With r2SCAN (CP2K, relaxed, arrangements: 3), we obtain for Si diffusion via Si⁰-Si⁺-O at the SiO<sub>2</sub>/Si(110) interface (model A, entry 9, d(Si-Si) = 2.43 Å, ∠Si-O-Si = 135°) an energy change in the hop of -0.470 eV.
Calculations on As hopping along Si⁰-Si¹⁺-O at a Si(110)/SiO2 interface, model B (entry 29: Si-Si 2.41 Å, Si-O-Si 133°) at -1.2% strain with HSE06 hybrid DFT yield an energy change in the hop of -0.250 eV.
Calculations on O migration along the O–V(Si⁴⁺ site)–CH<sub>2</sub>(O site) path in amorphous SiO<sub>2</sub> containing an oxygen vacancy (around site 63, Si–O–Si angles 127° and 147°) with HSE06 hybrid DFT yield an energy change in the hop of -3.64 eV and a migration barrier of 0.18 eV.
Calculations on Pb hopping along Si⁰-Ge(for Si³⁺)-O at a Si(001)/SiO2 interface, model A (entry 2: Si-Si 2.33 Å, Si-O-Si 124°) with HSE06 hybrid DFT (remark: the structure didn't stay intact) yield an energy change in the hop of -1.35 eV.
With HSE06 (VASP, on relaxed structures, arrangements: 3), we obtain for H migration in the +1 charge state along the Si⁰–Si²⁺–O path at the Si(001)/SiO<sub>2</sub> interface under +1.0% strain (model A, entry 12, Si–Si distance 2.33 Å, Si–O–Si angle 138°) an energy change in the hop of -0.09 eV.
Calculations on O migration along the O–Si⁴⁺–O path at the Si(001)/SiO<sub>2</sub> interface under +2.0% strain (model B, around site 12, Si–O–Si angles 138° and 133°) with HSE06 (VASP, on relaxed structures, arrangements: 3) yield an energy change in the hop of -0.470 eV.
Calculations on Si migration along the Si⁰-Si²⁺-NH path (NH replacing O) at the Si(001)/SiO<sub>2</sub> interface (model A, entry 19, Si-Si bond length 2.35 Å, Si-O-Si bond angle 139°) with r2SCAN (CP2K, relaxed, arrangements: 3, force limit: 0.02, mesh: 4) yield an energy change in the hop of -0.630 eV.
Calculations on P migration along O-Si⁴⁺-O at the Si(110)/SiO<sub>2</sub> interface under +2.4% strain (model C, around site 5, Si-O-Si angles 129° and 154°) with r2SCAN (VASP, relaxed, arrangements: 3) yield an energy change in the hop of -0.420 eV.